DFT results

According to rev-vdW-DF2//r2SCAN+rVV10, the reaction O-AlMeCl* + H → O-AlMe* + HCl (ligand's removal by a hydrogen atom; following O-H* + AlMe2Cl → O-AlMeCl* + CH4; the grafted Al is bonded to one O and one OH of the surface) on (101) face of α-cristobalite (SiO2) bearing 4.9 single silanols (≡Si–OH) per square nanometre (slab area 1.63 nm² per cell) (remark: not checked against measurements) has a reaction energy after byproduct desorption, relative to the separated reactants of 0.79 eV, an energy of reaction with all products still adsorbed, relative to the isolated reactants of 0.51 eV and a desorption energy of the gas-phase product of 0.28 eV.

According to r2SCAN+rVV10, the reaction O-H* + Cu(dmap)2 → O-Cu(dmap)* + Hdmap (first ligand exchange; dmap = 1-dimethylamino-2-propoxo) on hydroxylated monoclinic HfO2(-111), with 2.3 terminal OH and 2.3 bridging OH per nm² (1.31 nm² cell) (remark: this method missed its lab check on barriers; the path ends above the lowest product, and the step's own rise may be far lower) has a maximum uphill energy along the full pathway through desorption, from any state to any later one of 2.15 eV.